First-principles data

| Crystal | Space group | System | Method | Density of states within about 0.4 eV of the Fermi level [states/eV per atom] |
|---|---|---|---|---|
| ordered Ta0.5Nb0.5W | P2/m | - | LDA | 0.685 |
| cobalt pentlandite (Co9S8) | - | +0.75% biaxial strain in the (110) plane | LDA | 0.424 |